Ni2Si (space group Pnma), randomly placed Ni atoms on Si sites, 12.0 per 100 lattice sites, or 36% of the Si sites, begun with parallel moments, atoms at rest, averaged over directions by r2SCAN + Kubo-Greenwood on PBEsol geometries (remark: a cell changed shape, which a film might not allow; this functional tends to overestimate metals' moments) → spin-up residual resistivity (spin parallel to the initial moments) 99 micro-ohm cm, spin-resolved residual resistivity for spin opposite to the starting magnetization 180 micro-ohm cm
zircon-type ZrSiO₄, F on the O site adjacent to N on the O site, charge -1, spin 1/2, about Cs symmetry, nucleus: O with 1 Si at 1.62 Å and 2 Zr at 2.14 to 2.27 Å, 2.27 Å from the atom with the most spin by HSE (remark: this charge is never the stable one) → isotropic ¹⁷O HFCC 1.49 MHz, ¹⁷O dipolar hyperfine coupling T (A∥ = a_iso + 2T) -0.74 MHz, ¹⁷O quadrupole coupling constant -3.23 MHz, EFG asymmetry (Vxx − Vyy)/Vzz 0.50, spin-up minus spin-down electron count in the atom's Voronoi cell 0.010 electrons, net p-electron spin within the atom's projector augmented-wave sphere -0.001 electrons
HBr on NH₂/H-terminated AlN(101̄0), one NH₂ per top Al and one H per top N, coverage 1.08 per nm², intact by r2SCAN+rVV10 (remark: at best metastable, as a reacted form is lower in r2SCAN+rVV10) → distortion energy of the surface on adsorption 0.01 eV, adsorbate deformation energy 0.00 eV, interaction energy between the deformed adsorbate and the deformed surface -0.25 eV, adsorption energy contribution from nonlocal vdW correlation -0.12 eV, ΔZPVE upon adsorption 0.03 eV, harmonic wavenumber of the highest-frequency adsorbate mode 2562 1/cm
a shorted capacitor of wurtzite Al0.67Sc0.33N (0001) between Pt(111) electrodes, 8 cation planes thick, ordered alloy with zigzag chains of the rarer cation, fcc Pt strained to fit the film, abrupt single-domain model, with 1 N removed and 1 O added for each outermost cation at its top interface, polarized toward the top interface by spin-polarized r2SCAN+rVV10 on geometries relaxed without spin (remark: not checked against measurements; includes any change in the interface's reconstruction) → energy change from the stoichiometric interface, relative to N₂ and O₂ at 0 K, uncorrected -3.10 eV per N replaced
a free-standing (111) film of 5 cation layers cut from polar orthorhombic (Pca21) Hf0.5Zr0.5O2, polar axis c, Hf and Zr in alternate planes, with 2 × (OH⁻ added on the positive face and H⁺ added on the negative face) per 45 Å² cell by PBEsol on r2SCAN+rVV10 geometries (remark: not checked against measurements; sensitive to the arrangement of H) → vacuum level on the side the polarization points toward minus that on the opposite side 0.04 eV
bare TiN(100), ordered monolayer of the alcohol C18H38O (R-OH → RO* + ½ H2, R = octadecyl), 3.74 molecules per nm², 1 per cell by rev-vdW-DF2 → number of gauche defects in the chains 0 per cell, average number of bonds to the surface 1 per molecule, O(molecule)–Ti(surface) bond length 1.84 angstrom
(110)-oriented molybdenum with 1.2 × 10¹⁴ fluorine atoms/cm² added to its bare surface, recoil ejection of F from the surface, kick along the outward normal to the F atom, which has 3 F-Mo bonds to the surface and is outermost, 0.84 nm² cell at 0 K by r2SCAN molecular dynamics (remark: not checked against measurements) → estimated final outward KE of ejected F following a recoil of 7.593 eV 2.33 eV
bare, unpassivated (101) surface of the anatase polymorph of TiO₂, F atom (in ClF2; bonded to Cl; F-Cl 1.73 Å) of reacted ClF3 (split into ClF2 (on O) and F (on Ti)), coverage 0.86 per nm² by HSE06 ΔSCF on r2SCAN+rVV10 geometries (remark: not checked against measurements; other products may be lower) → F 1s core-level shift vs. the mean of the 3 F atoms bonded to Cl in gas-phase ClF₃ -3.32 eV
gaseous AlMe2(OiPr), name: isopropoxodimethylaluminium (DMAI) by G0W0@ωB97X-D3(BJ)//ωB97X-D3(BJ) (remark: not checked against measurements) → binding energy of occupied level 8, counted from the highest, with levels of like energy grouped 13.8 eV, binding energy of occupied level 9, counted from the highest, with levels of like energy grouped 14.0 eV, binding energy of occupied level 10, counted from the highest, with levels of like energy grouped 14.7 eV, binding energy of occupied level 11, counted from the highest, with levels of like energy grouped 15.3 eV, binding energy of occupied level 12, counted from the highest, with levels of like energy grouped 16.7 eV, binding energy of occupied level 13, counted from the highest, with levels of like energy grouped 19.2 eV
Ru(CH₂CHCHCH₂)(CO)₃ adsorbed on Ru(0001) already carrying 1.9 CH₂CHCHCH₂ adsorbates per square nanometre, 1.59 nm² cell by rev-vdW-DF2 (remark: a ligand is bound by another atom than usual) → max. C-O bond length (adsorbate) 1.26 angstrom, Ru–O bond length in the adsorbate 2.23 angstrom
the product complex of the gas-phase ligand exchange NiH(tmeda)Cl + AlH3 → NiH2(tmeda) + AlH2Cl, triplet; tmeda: tetramethylethylenediamine by PW6B95-D3(BJ)//ωB97X-D3(BJ) (ωB97X-V for some structures) (remark: not checked against measurements; a ground state's spin is unsure) → ΔH(298 K) relative to separated reactants -160.3 kJ mol⁻¹
water-induced Si–H scission in the Si model cluster Si(SiH₃)₃-H under aqueous conditions, 4 further explicit waters, in pure water, associative path by ωB97M-V/SMD//B3LYP-D4 (remark: this method missed its lab check) → relative electronic energy of the pre-reactive complex (separated reactants set to zero) -22.8 kJ mol⁻¹, electronic energy of the first transition state (Si–O bond formation with 2 hydrogen transfers) with respect to the isolated reactants 72.1 kJ mol⁻¹, adduct-intermediate electronic energy measured from the reactants at infinite separation 65.1 kJ mol⁻¹, electronic energy of the second transition state relative to the separated reactants (Si-H breaks and 2 H transfers) 84.5 kJ/mol, ΔE_elec of the product complex vs. separated reactants -42.2 kJ mol⁻¹
amorphous Al2O3 on amorphous InGa3Zn2O8, O atom (bonded to 4 Al at 1.94 to 2.17 Å; 2.7 Å from the defect's centre; 2.0 Å into the amorphous Al2O3 from the interface) at an O vacancy (charge +2; 1.9 Å into the amorphous Al2O3 from the interface) in a stack by PBEsol ΔSCF on HSE06 geometries (remark: atoms' shifts narrowly missed their lab check; one small model of the interface) → O 1s core-level shift (CLS) referenced to the same atom in the defect-free cell 1.07 eV, initial-state contribution to the O 1s core-level shift relative to the same atom without the defect 1.12 eV, screening part of the defect-induced O 1s core-level shift (same atom, with vs. without the defect) -0.05 eV
amorphous HfO2 on amorphous InGa3Zn2O8, model's only O atom bonded to two Ga and two Hf in the amorphous HfO2 in a stack by PBEsol on HSE06 geometries (remark: atoms' shifts narrowly missed their lab check; one small model of the interface) → initial-state O 1s BE shift vs. the mean BE inside a-HfO₂ 0.48 eV
amorphous In-Zn oxide (In:Zn = 1:1), O atom (bonded to 2 In and 2 Zn; 3.03 Å from the defect) at interstitial H (charge -1; as H on metal; nearest metals In at 1.9 Å, Zn at 2.0 Å, In at 2.2 Å, In at 3.0 Å and In at 3.4 Å) by r²SCAN (remark: such values missed their lab check; a learned potential made the glass; usually not the lowest form at this charge; includes a lasting rearrangement of the glass) → C_Q(¹⁷O) 2.84 MHz, electric-field-gradient (EFG) asymmetry η 0.20
CuYP₂S₆ monolayer, CuInP₂S₆ structure type, relaxed from a polar start, dipole pointing up by r²SCAN (remark: the same calculation in r2SCAN+rVV10 missed its lab check; another form is lower than the polar one) → mobile-cation height above the midplane 1.306 angstrom
short-circuited Ru(0001)/Hf₀.₅Zr₀.₅O₂(111)/Ru(0001) capacitor with a polar Pca2_1 film, 6 cation planes thick, ordered alloy, hcp Ru strained to fit the film, abrupt single-domain model, polarization counted from cubic fluorite, with Zn in place of all the outermost cations and 1 O removed for each outermost cation at its top interface, polarized away from the top interface, planes counted from the interface that the polarization points away from by r2SCAN+rVV10 (remark: not checked against measurements) → out-of-plane polar cation–anion displacement δz in cation plane 2 0.12 angstrom, out-of-plane polar cation–anion displacement δz in cation plane 3 0.13 angstrom, out-of-plane polar cation–anion displacement δz in cation plane 4 0.13 angstrom, out-of-plane polar cation–anion displacement δz in cation plane 5 0.13 angstrom, out-of-plane polar cation–anion displacement δz in cation plane 6 0.17 angstrom
zinc-blende ZnTe, Pt interstitial by HSE → nearest-neighbour Pt–Zn distance, charge state +1 2.59 angstrom
(2×1)-reconstructed Si(100) surface with each dimer atom capped by a single H, etch step (*Si)2SiI2 → the surface without it + SiI2(g) (SiI2 leaving; once the site has reacted with 1 HI), 1.18 nm² cell by rev-vdW-DF2//r2SCAN+rVV10 (remark: r2SCAN+rVV10 missed its lab check on barriers; no saddle was found) → energy barrier 2.80 eV
[Sr(C₂O₄)(OH)(H₂O)₅]- (solvent: water), distorted dodecahedral, singlet, ligand bound by 2 carboxyl O; ligand, in any protonation state: oxalate by B3LYP-D4/C-PCM with no outer waters → shortest Sr–ligand bond distance among the carboxyl O donors 2.557 angstrom, longest Sr–O(carboxyl) bond length 2.575 angstrom, d(Sr–OH) 2.489 angstrom, minimum Sr–O(H2O) bond distance 2.631 angstrom, Sr–H2O bond length (max) 2.847 angstrom
the aqueous equilibrium [Bi(H2PO4)(H2O)7]²⁺ + H2PO4⁻ ⇌ [Bi(H2PO4)2(H2O)4]⁺ + 3 H2O, ligand, in any protonation state: phosphate by LC-ωPBE-D3(BJ)/SMD//B3LYP-D4 with no outer waters (remark: the same calculation in ωB97M-V/SMD missed its lab check; the method's mean absolute error on like measurements is 10.4 log units) → binding constant expressed as log10 K at 25 °C 12.3
Ta₂N (ditantalum nitride) (space group P3̄m1, trigonal), freestanding 0.71-nm-thick (101̄0)-oriented thin film, 8 atomic layers, both faces Ta-terminated and cut 0.89 Å above the next Ta layer by RPBE on rescaled r2SCAN geometries (remark: functionals differ widely on its moments) → maximum magnetic moment per atomic site 0.00 μB
Al2La (space group Fd-3m), randomly placed Al vacancies, 5.9 per 100 lattice sites, or 9% of the Al sites by GGA-PBEsol → rms displacement u_rms of atoms from their lattice sites 0.04 angstrom, greatest principal strain in any simulation cell with respect to the perfect crystal of equal volume, uncertain by ≤2 points 0.2 %
gaseous InMe(Me-amd), name: (N,N'-dimethylacetamidinato)(methyl)indium by G0W0@ωB97X-D3(BJ)//ωB97X-D3(BJ) (remark: not checked against measurements) → binding energy of occupied level 1, counted from the highest, with levels of like energy grouped 6.7 eV, binding energy of occupied level 2, counted from the highest, with levels of like energy grouped 7.9 eV, binding energy of occupied level 3, counted from the highest, with levels of like energy grouped 9.0 eV, binding energy of occupied level 4, counted from the highest, with levels of like energy grouped 9.5 eV, binding energy of occupied level 5, counted from the highest, with levels of like energy grouped 10.4 eV, binding energy of occupied level 6, counted from the highest, with levels of like energy grouped 11.5 eV